| compound | space group | system | method | remark | result | lab value |
|---|---|---|---|---|---|---|
| ordered W0.4Mo0.6Se2 | Cm | - | HSE06+D3(BJ) | - | computed band gap 1.44 eV | W0.4Mo0.6Se2 (alloy, P63/mmc): smallest direct gap = 1.55 eV (single crystal, 300 K, A exciton transition energy, exciton binding not added, piezoreflectance) |
| Ag4Cu3Al | R3m | (11-20) facet, thickness t = 4.2 Å | r²SCAN | - | work function 4.40 eV | - |
| Cd6S4SeTe | P1 | Cd-site Zn (next to 3 S and 1 Se), sublattice concentration 1/24 | LDA | doubtful: it includes the strain energy of another functional's geometry | substitution energy -0.19 eV | - |
| CsKMoOF5 | Imm2 | - | r²SCAN | doubtful: the cell and its end members may not have kept one structure | energy of mixing from Cs2MoOF5 and K2MoOF5 in the I4mm structure 14.45 meV/atom | - |
| monoclinic NbTe2 | C2/m | Nb-site Au (site 2 of 2), sublattice concentration 1/9 | PET-OMat-S (machine-learned potential) | - | substitution energy 1.84 eV | - |
| CoNiCu4 | Cm | (0 1 0) facet, thickness t = 7.4 Å | HSE06 | doubtful: it includes the strain energy of another functional's geometry | surface energy 1.58 J/m² | - |
| Mg2HgZn2Se5 | I-4m2 | - | r²SCAN | - | hole mass (harmonic mean over directions) 0.419 m_e | - |
| Sc2GaAl3N6 | P4mm | Sc-site Ti (site 1 of 2), sublattice concentration 1/8 | r²SCAN | - | substitution energy 0.57 eV | - |